Relaxed structures from a DFT study of Sb at the coincidence interface of Cu(111) with Ti-terminated TiN(111)

They can include metastable forms and reference structures, such as a clean host or a free molecule. Learned potentials proposed many of the starting structures, and made any amorphous part.

A slab (Cu84N27SbTi36, net moment 4.5 μB), relaxed in r2SCAN with the first 30 atoms held:
148
Lattice="7.5849 4.3791 0 -7.5849 4.3791 0 0 0 34.93" pbc="T T F"
N -1.696 2.94 12.618
N 3.361 2.94 12.618
N 0.833 7.319 12.618
N 0.833 1.48 12.66
N -4.224 4.399 12.66
N 0.833 4.399 12.66
N 5.889 4.399 12.66
N -1.696 5.859 12.66
N 3.361 5.859 12.66
Ti -2.523 1.507 13.802
Ti 2.534 1.507 13.802
Ti -0.041 2.94 13.802
Ti 5.015 2.94 13.802
Ti -2.523 4.372 13.802
Ti 2.534 4.372 13.802
Ti 0.006 5.886 13.802
Ti 2.487 7.319 13.802
Ti 0.006 8.751 13.802
Cu -1.696 2.94 16.009
Cu 3.361 2.94 16.009
Cu 0.833 7.319 16.009
Cu -0.502 0.866 16.082
Cu -4.089 2.943 16.082
Cu 0.968 2.943 16.082
Cu -5.553 5.011 16.082
Cu -0.496 5.011 16.082
Cu 4.561 5.011 16.082
Cu -3.03 5.244 16.082
Cu 2.026 5.245 16.082
Cu -1.56 7.322 16.082
Sb -1.448 2.511 4.304
Ti -0.023 0.043 6.463
Ti 2.52 1.482 6.496
Ti -5.076 2.942 6.493
Ti 0.007 2.949 6.532
Ti 5.044 2.939 6.496
Ti -2.529 4.383 6.481
Ti 2.52 4.396 6.513
Ti 5.03 5.849 6.532
Ti -0.007 5.869 6.493
N -3.389 2.945 7.647
N -5.915 4.399 7.643
N -0.854 4.409 7.647
N -3.383 5.863 7.646
N -0.849 7.323 7.643
N -0.852 1.479 7.67
N 1.703 2.937 7.672
N 4.193 4.374 7.672
N 1.674 5.862 7.657
Ti 0.841 1.475 8.883
Ti -1.698 2.945 8.879
Ti 3.363 2.935 8.88
Ti -4.22 4.397 8.87
Ti 0.831 4.399 8.883
Ti 5.889 4.39 8.883
Ti -1.695 5.854 8.87
Ti 3.363 5.861 8.884
Ti 0.831 7.322 8.87
N -0.01 0.021 10.146
N -5.067 2.941 10.146
N -2.539 4.401 10.148
N -0.01 5.86 10.146
N -2.538 1.48 10.15
N 2.519 1.477 10.152
N -0.01 2.939 10.15
N 5.049 2.937 10.153
N 2.519 4.398 10.153
Ti -0.851 1.477 11.424
Ti -3.386 2.94 11.424
Ti 1.671 2.94 11.426
Ti -5.907 4.402 11.421
Ti -0.851 4.404 11.424
Ti 4.206 4.403 11.426
Ti -3.379 5.856 11.422
Ti 1.677 5.856 11.421
Ti -0.856 7.318 11.421
Cu -2.936 2.19 18.154
Cu -0.42 2.241 18.154
Cu 2.121 2.19 18.154
Cu -6.779 4.393 18.155
Cu -4.221 4.401 18.158
Cu -1.722 4.393 18.155
Cu 0.835 4.401 18.158
Cu 3.335 4.393 18.154
Cu 5.892 4.401 18.158
Cu -2.949 6.62 18.154
Cu -0.407 6.569 18.154
Cu 2.108 6.62 18.154
Cu -1.687 1.483 20.222
Cu 0.837 1.481 20.215
Cu -5.487 3.676 20.222
Cu -2.96 3.667 20.223
Cu -0.43 3.676 20.222
Cu 2.096 3.667 20.223
Cu 4.626 3.676 20.222
Cu -4.215 5.862 20.222
Cu -1.692 5.86 20.215
Cu 0.841 5.862 20.222
Cu 3.365 5.86 20.215
Cu -0.432 8.047 20.223
Cu -0.427 0.753 22.286
Cu -4.221 2.941 22.286
Cu -1.693 2.942 22.286
Cu 0.835 2.941 22.286
Cu 3.364 2.942 22.286
Cu -5.485 5.133 22.285
Cu -2.956 5.132 22.286
Cu -0.429 5.133 22.285
Cu 2.101 5.132 22.286
Cu 4.628 5.133 22.285
Cu -1.693 7.32 22.286
Cu 0.836 7.322 22.286
Cu -2.954 2.214 24.351
Cu -0.426 2.214 24.352
Cu 2.103 2.214 24.351
Cu -6.746 4.403 24.351
Cu -4.218 4.404 24.351
Cu -1.69 4.403 24.352
Cu 0.838 4.404 24.351
Cu 3.367 4.403 24.351
Cu 5.895 4.404 24.351
Cu -2.954 6.593 24.352
Cu -0.426 6.593 24.351
Cu 2.103 6.593 24.352
Cu -1.687 1.487 26.411
Cu 0.842 1.486 26.41
Cu -5.479 3.675 26.411
Cu -2.951 3.676 26.411
Cu -0.422 3.676 26.411
Cu 2.106 3.676 26.411
Cu 4.634 3.675 26.411
Cu -4.215 5.866 26.411
Cu -1.686 5.865 26.41
Cu 0.842 5.866 26.411
Cu 3.37 5.865 26.41
Cu -0.423 8.055 26.411
Cu -0.423 0.756 28.452
Cu -4.215 2.946 28.452
Cu -1.687 2.946 28.453
Cu 0.841 2.946 28.452
Cu 3.37 2.946 28.453
Cu -5.479 5.135 28.452
Cu -2.951 5.136 28.452
Cu -0.423 5.135 28.452
Cu 2.106 5.135 28.452
Cu 4.634 5.135 28.452
Cu -1.687 7.325 28.452
Cu 0.841 7.325 28.453

A slab (Cu84N27SbTi36, net moment 4.5 μB), relaxed in r2SCAN with the first 30 atoms held:
148
Lattice="7.5849 4.3791 0 -7.5849 4.3791 0 0 0 34.93" pbc="T T F"
N -1.696 2.94 12.618
N 3.361 2.94 12.618
N 0.833 7.319 12.618
N 0.833 1.48 12.66
N -4.224 4.399 12.66
N 0.833 4.399 12.66
N 5.889 4.399 12.66
N -1.696 5.859 12.66
N 3.361 5.859 12.66
Ti -2.523 1.507 13.802
Ti 2.534 1.507 13.802
Ti -0.041 2.94 13.802
Ti 5.015 2.94 13.802
Ti -2.523 4.372 13.802
Ti 2.534 4.372 13.802
Ti 0.006 5.886 13.802
Ti 2.487 7.319 13.802
Ti 0.006 8.751 13.802
Cu -1.696 2.94 16.009
Cu 3.361 2.94 16.009
Cu 0.833 7.319 16.009
Cu -0.502 0.866 16.082
Cu -4.089 2.943 16.082
Cu 0.968 2.943 16.082
Cu -5.553 5.011 16.082
Cu -0.496 5.011 16.082
Cu 4.561 5.011 16.082
Cu -3.03 5.244 16.082
Cu 2.026 5.245 16.082
Cu -1.56 7.322 16.082
Sb 1.093 7.768 4.304
Ti -0.027 0.03 6.533
Ti -2.536 1.483 6.513
Ti 2.505 1.456 6.463
Ti -5.049 2.929 6.533
Ti -0.013 2.94 6.496
Ti 5.037 2.936 6.494
Ti -2.536 4.397 6.496
Ti 2.521 4.389 6.494
Ti 0.001 5.877 6.48
N 1.679 2.934 7.643
N -0.855 4.396 7.645
N 1.674 5.849 7.647
N -3.386 5.859 7.642
N -0.861 7.312 7.647
N -0.864 1.505 7.672
N -3.353 2.942 7.672
N -5.909 4.399 7.672
N 4.202 4.396 7.658
Ti 0.832 1.489 8.883
Ti -1.693 2.943 8.88
Ti 3.359 2.935 8.87
Ti -4.215 4.403 8.883
Ti 0.833 4.404 8.87
Ti 5.891 4.397 8.883
Ti -1.691 5.862 8.87
Ti 3.359 5.859 8.884
Ti 0.83 7.313 8.879
N 2.518 1.479 10.146
N 5.046 2.938 10.146
N 2.518 4.398 10.146
N -0.011 5.857 10.148
N -0.01 0.02 10.15
N -2.537 1.481 10.153
N -5.067 2.94 10.15
N -0.008 2.942 10.153
N -2.538 4.402 10.153
Ti -0.851 1.476 11.427
Ti -3.386 2.94 11.426
Ti 1.672 2.94 11.421
Ti -5.907 4.403 11.423
Ti -0.851 4.403 11.422
Ti 4.206 4.403 11.421
Ti -3.379 5.857 11.422
Ti 1.677 5.855 11.425
Ti -0.858 7.318 11.424
Cu -2.936 2.189 18.154
Cu -0.421 2.241 18.154
Cu 2.12 2.19 18.154
Cu -6.779 4.393 18.155
Cu -4.222 4.401 18.158
Cu -1.722 4.393 18.155
Cu 0.835 4.401 18.158
Cu 3.334 4.393 18.154
Cu 5.892 4.401 18.158
Cu -2.949 6.62 18.154
Cu -0.408 6.569 18.154
Cu 2.108 6.62 18.154
Cu -1.688 1.482 20.222
Cu 0.836 1.48 20.215
Cu -5.488 3.675 20.222
Cu -2.961 3.666 20.223
Cu -0.431 3.675 20.222
Cu 2.095 3.667 20.223
Cu 4.625 3.675 20.222
Cu -4.216 5.861 20.222
Cu -1.693 5.859 20.215
Cu 0.841 5.861 20.222
Cu 3.364 5.859 20.215
Cu -0.433 8.046 20.223
Cu -0.429 0.751 22.286
Cu -4.223 2.94 22.286
Cu -1.694 2.941 22.286
Cu 0.834 2.94 22.286
Cu 3.363 2.941 22.285
Cu -5.486 5.132 22.285
Cu -2.957 5.13 22.286
Cu -0.43 5.132 22.285
Cu 2.1 5.13 22.286
Cu 4.627 5.131 22.285
Cu -1.694 7.319 22.286
Cu 0.834 7.32 22.286
Cu -2.955 2.213 24.351
Cu -0.427 2.212 24.352
Cu 2.101 2.213 24.351
Cu -6.748 4.402 24.351
Cu -4.22 4.402 24.351
Cu -1.691 4.402 24.351
Cu 0.837 4.402 24.351
Cu 3.365 4.402 24.351
Cu 5.893 4.402 24.351
Cu -2.955 6.591 24.352
Cu -0.427 6.592 24.351
Cu 2.101 6.591 24.352
Cu -1.688 1.485 26.411
Cu 0.841 1.484 26.41
Cu -5.481 3.674 26.411
Cu -2.953 3.674 26.411
Cu -0.424 3.674 26.411
Cu 2.104 3.674 26.411
Cu 4.633 3.674 26.411
Cu -4.217 5.864 26.411
Cu -1.688 5.863 26.41
Cu 0.84 5.864 26.411
Cu 3.369 5.863 26.41
Cu -0.424 8.054 26.411
Cu -0.424 0.755 28.452
Cu -4.217 2.944 28.452
Cu -1.689 2.944 28.453
Cu 0.839 2.944 28.452
Cu 3.368 2.944 28.453
Cu -5.481 5.134 28.452
Cu -2.953 5.134 28.452
Cu -0.424 5.134 28.452
Cu 2.104 5.134 28.452
Cu 4.632 5.133 28.452
Cu -1.689 7.323 28.452
Cu 0.84 7.323 28.453

A slab (Cu83N27SbTi36, net moment 5.6 μB), relaxed in r2SCAN with the first 30 atoms held:
147
Lattice="7.5849 4.3791 0 -7.5849 4.3791 0 0 0 34.93" pbc="T T F"
N -1.696 2.94 12.618
N 3.361 2.94 12.618
N 0.833 7.319 12.618
N 0.833 1.48 12.66
N -4.224 4.399 12.66
N 0.833 4.399 12.66
N 5.889 4.399 12.66
N -1.696 5.859 12.66
N 3.361 5.859 12.66
Ti -2.523 1.507 13.802
Ti 2.534 1.507 13.802
Ti -0.041 2.94 13.802
Ti 5.015 2.94 13.802
Ti -2.523 4.372 13.802
Ti 2.534 4.372 13.802
Ti 0.006 5.886 13.802
Ti 2.487 7.319 13.802
Ti 0.006 8.751 13.802
Cu -1.696 2.94 16.009
Cu 3.361 2.94 16.009
Cu 0.833 7.319 16.009
Cu -0.502 0.866 16.082
Cu -4.089 2.943 16.082
Cu 0.968 2.943 16.082
Cu -5.553 5.011 16.082
Cu -0.496 5.011 16.082
Cu 4.561 5.011 16.082
Cu -3.03 5.244 16.082
Cu 2.026 5.245 16.082
Cu -1.56 7.322 16.082
Ti -0.01 0.019 6.502
Ti -2.538 1.48 6.502
Ti 2.519 1.48 6.502
Ti -5.067 2.939 6.502
Ti -0.01 2.939 6.502
Ti 5.046 2.939 6.502
Ti -2.538 4.399 6.502
Ti 2.519 4.399 6.502
Ti -0.01 5.859 6.502
N -0.853 1.48 7.655
N -3.381 2.939 7.655
N 1.676 2.939 7.655
N -5.909 4.399 7.655
N -0.853 4.399 7.655
N 4.204 4.399 7.655
N -3.381 5.859 7.655
N 1.676 5.859 7.655
N -0.852 7.318 7.655
Ti 0.833 1.479 8.877
Ti -1.695 2.939 8.881
Ti 3.361 2.939 8.881
Ti -4.223 4.399 8.877
Ti 0.833 4.399 8.877
Ti 5.89 4.399 8.877
Ti -1.695 5.858 8.877
Ti 3.361 5.859 8.877
Ti 0.833 7.318 8.881
N -0.01 0.019 10.15
N -2.538 1.48 10.149
N 2.519 1.48 10.15
N -5.067 2.939 10.15
N -0.01 2.939 10.15
N 5.046 2.939 10.15
N -2.538 4.399 10.15
N 2.518 4.399 10.15
N -0.009 5.859 10.15
Ti -0.851 1.475 11.425
Ti -3.386 2.939 11.424
Ti 1.67 2.94 11.424
Ti -5.907 4.404 11.424
Ti -0.85 4.404 11.424
Ti 4.207 4.404 11.424
Ti -3.379 5.855 11.424
Ti 1.678 5.854 11.425
Ti -0.858 7.319 11.424
Cu -2.935 2.191 18.155
Cu -0.419 2.242 18.155
Cu 2.122 2.192 18.154
Cu -6.779 4.393 18.154
Cu -4.222 4.404 18.157
Cu -1.722 4.395 18.156
Cu 0.837 4.404 18.158
Cu 3.336 4.393 18.155
Cu 5.892 4.401 18.158
Cu -2.95 6.62 18.154
Cu -0.406 6.57 18.154
Cu 2.109 6.622 18.155
Cu -1.686 1.483 20.219
Cu 0.839 1.482 20.215
Cu -5.487 3.68 20.223
Cu -2.961 3.67 20.22
Cu -0.428 3.679 20.22
Cu 2.098 3.67 20.223
Cu 4.628 3.677 20.223
Cu -4.216 5.864 20.223
Cu -1.691 5.864 20.215
Cu 0.843 5.865 20.222
Cu 3.364 5.862 20.214
Cu -0.432 8.047 20.224
Cu -0.424 0.757 22.285
Cu -4.218 2.944 22.285
Cu -1.689 2.947 22.279
Cu 0.838 2.945 22.285
Cu 3.367 2.947 22.283
Cu -5.479 5.135 22.29
Cu -2.952 5.136 22.285
Cu -0.426 5.137 22.284
Cu 2.101 5.134 22.291
Cu 4.631 5.138 22.284
Cu -1.69 7.328 22.291
Cu 0.839 7.326 22.283
Cu -2.952 2.218 24.349
Cu 2.107 2.215 24.349
Cu -6.744 4.405 24.348
Cu -1.69 4.405 24.35
Cu 3.364 4.404 24.35
Cu -2.954 6.599 24.349
Cu -0.426 6.601 24.349
Cu -0.427 2.218 24.35
Cu -4.211 4.402 24.357
Cu 0.83 4.402 24.359
Cu 5.895 4.416 24.357
Cu 2.099 6.595 24.35
Cu -1.686 1.509 26.431
Cu 0.842 1.489 26.399
Cu -5.471 3.675 26.405
Cu -2.934 3.67 26.431
Cu -0.44 3.669 26.431
Cu 2.097 3.676 26.404
Cu 4.634 3.688 26.405
Cu -4.208 5.866 26.406
Cu -1.687 5.869 26.399
Cu 0.834 5.864 26.404
Cu 3.37 5.869 26.398
Cu -0.422 8.067 26.405
Cu 3.371 2.95 28.441
Cu -5.475 5.139 28.432
Cu 2.104 5.139 28.431
Cu -1.685 7.333 28.432
Cu 0.842 7.331 28.441
Cu -0.398 0.729 28.464
Cu -4.254 2.948 28.463
Cu 0.882 2.947 28.463
Cu 4.613 5.107 28.464
Cu -2.966 5.177 28.465
Cu -0.405 5.177 28.464
Sb -1.686 2.951 29.108

A slab (Cu83N27SbTi36, net moment 4.5 μB), relaxed in r2SCAN with the first 30 atoms held:
147
Lattice="7.5849 4.3791 0 -7.5849 4.3791 0 0 0 34.93" pbc="T T F"
N -1.696 2.94 12.618
N 3.361 2.94 12.618
N 0.833 7.319 12.618
N 0.833 1.48 12.66
N -4.224 4.399 12.66
N 0.833 4.399 12.66
N 5.889 4.399 12.66
N -1.696 5.859 12.66
N 3.361 5.859 12.66
Ti -2.523 1.507 13.802
Ti 2.534 1.507 13.802
Ti -0.041 2.94 13.802
Ti 5.015 2.94 13.802
Ti -2.523 4.372 13.802
Ti 2.534 4.372 13.802
Ti 0.006 5.886 13.802
Ti 2.487 7.319 13.802
Ti 0.006 8.751 13.802
Cu -1.696 2.94 16.009
Cu 3.361 2.94 16.009
Cu 0.833 7.319 16.009
Cu -0.502 0.866 16.082
Cu -4.089 2.943 16.082
Cu 0.968 2.943 16.082
Cu -5.553 5.011 16.082
Cu -0.496 5.011 16.082
Cu 4.561 5.011 16.082
Cu -3.03 5.244 16.082
Cu 2.026 5.245 16.082
Cu -1.56 7.322 16.082
Sb -1.444 2.502 4.305
Ti -0.024 0.044 6.464
Ti 2.52 1.482 6.496
Ti -5.077 2.942 6.494
Ti 0.007 2.95 6.533
Ti 5.044 2.939 6.496
Ti -2.528 4.382 6.481
Ti 2.52 4.396 6.514
Ti 5.029 5.849 6.533
Ti -0.007 5.869 6.494
N -3.389 2.946 7.647
N -5.915 4.399 7.643
N -0.854 4.409 7.647
N -3.383 5.863 7.646
N -0.85 7.323 7.643
N -0.853 1.479 7.671
N 1.703 2.937 7.673
N 4.193 4.374 7.673
N 1.674 5.862 7.658
Ti 0.841 1.476 8.883
Ti -1.699 2.945 8.879
Ti 3.363 2.936 8.881
Ti -4.22 4.397 8.87
Ti 0.83 4.399 8.884
Ti 5.889 4.39 8.883
Ti -1.696 5.854 8.87
Ti 3.362 5.861 8.884
Ti 0.831 7.322 8.87
N -0.011 0.021 10.147
N -5.068 2.941 10.146
N -2.539 4.401 10.148
N -0.011 5.86 10.146
N -2.538 1.48 10.15
N 2.519 1.477 10.153
N -0.01 2.939 10.15
N 5.049 2.938 10.153
N 2.519 4.398 10.153
Ti -0.851 1.477 11.424
Ti -3.386 2.94 11.424
Ti 1.671 2.94 11.426
Ti -5.908 4.402 11.421
Ti -0.851 4.404 11.425
Ti 4.206 4.404 11.426
Ti -3.379 5.856 11.423
Ti 1.677 5.856 11.421
Ti -0.856 7.318 11.421
Cu -2.937 2.189 18.155
Cu -0.421 2.24 18.155
Cu 2.12 2.189 18.154
Cu -6.779 4.393 18.154
Cu -4.222 4.401 18.158
Cu -1.723 4.393 18.155
Cu 0.834 4.4 18.159
Cu 3.333 4.392 18.154
Cu 5.891 4.401 18.159
Cu -2.95 6.62 18.153
Cu -0.409 6.569 18.154
Cu 2.106 6.619 18.154
Cu -1.688 1.483 20.224
Cu 0.836 1.48 20.216
Cu -5.487 3.674 20.222
Cu -2.961 3.666 20.225
Cu -0.432 3.675 20.224
Cu 2.094 3.665 20.222
Cu 4.625 3.676 20.221
Cu -4.215 5.861 20.221
Cu -1.693 5.86 20.216
Cu 0.839 5.861 20.221
Cu 3.363 5.859 20.215
Cu -0.433 8.047 20.222
Cu -0.428 0.753 22.288
Cu -4.222 2.938 22.287
Cu -1.694 2.941 22.293
Cu 0.832 2.939 22.287
Cu 3.362 2.941 22.283
Cu -5.484 5.13 22.281
Cu -2.955 5.13 22.288
Cu -0.432 5.131 22.287
Cu 2.096 5.128 22.282
Cu 4.625 5.133 22.287
Cu -1.694 7.322 22.282
Cu 0.834 7.32 22.283
Cu 2.103 2.209 24.346
Cu -6.744 4.404 24.347
Cu -4.212 4.398 24.349
Cu 3.363 4.403 24.347
Cu 5.894 4.411 24.349
Cu -2.951 6.594 24.347
Cu -0.429 6.595 24.346
Cu 2.101 6.588 24.347
Cu -2.952 2.214 24.361
Cu -0.428 2.214 24.361
Cu -1.69 4.4 24.361
Cu 0.831 4.399 24.35
Cu -1.688 1.508 26.446
Cu 0.831 1.488 26.407
Cu -5.478 3.674 26.397
Cu -2.933 3.663 26.446
Cu -0.444 3.662 26.445
Cu 2.1 3.675 26.397
Cu 4.634 3.675 26.397
Cu -4.217 5.86 26.397
Cu -1.689 5.853 26.407
Cu 0.839 5.86 26.397
Cu 3.377 5.868 26.407
Cu -0.428 8.055 26.397
Cu -0.412 0.733 28.419
Cu -4.242 2.942 28.417
Cu 0.863 2.941 28.417
Cu -5.479 5.131 28.446
Cu 2.1 5.131 28.445
Cu 4.618 5.112 28.418
Cu -2.965 5.155 28.419
Cu -0.415 5.155 28.418
Cu -1.69 7.325 28.446
Cu 3.367 2.943 28.453
Cu 0.839 7.322 28.453
